Calculated properties

Crystal & Symmetry & Case & Method & Remark & Result \\
\hline
Nb2N & P-31m & Li migration by the vacancy mechanism, on Nb's site, paired with a vacancy of Nb & r²SCAN & not checked against measurements; activation energies built on it missed their lab check & migration energy in the (001) plane 3.16 eV; upper bound on the 3D migration barrier 3.65 eV; highest saddle-point energy for solute jumps, relative to the most stable solute–vacancy pair 1.45 eV \\
zinc-blende gallium(III) phosphide & F-43m & carbon diffusing interstitially, path: the lowest for long-range travel, charge +2 & r²SCAN & not checked against measurements & activation barrier for hopping 1.23 eV; migration volume ΔV$_{m}$ = ∂E$_{m}$/∂P 4.1 Å³; lowest slope of migration energy vs. tensile biaxial strain in the (001) plane among hop orientations -74 meV/%; biaxial strain sensitivity of the activation energy for migration, (001) plane, tension positive, signed maximum over orientations 71 meV/%; smallest signed change in migration barrier per unit tensile strain over all orientations, uniaxial stress along [110] -70 meV/%; upper limit over orientations of the slope of hopping barrier versus tensile strain, uniaxial loading along [110] 62 meV/% \\